Simulation summary

LDA predicts that HfPtS4 [P-3m1] (+1% biaxial strain in the (0001) plane) has a lowest q = 0 optical phonon frequency ν_opt (minus sign if imaginary) of 32.33 cm-1. r2SCAN predicts that SrTiSi2O7 [Cmcm, orthorhombic] (under uniaxial strain of +0.75% in the [001] direction) has a lowest q = 0 optical phonon frequency ν_opt (minus sign if imaginary) of 73.37 cm-1, a mean high-frequency relative permittivity of 3.080 and a n_avg (long-wavelength limit, mean over directions) of 1.755.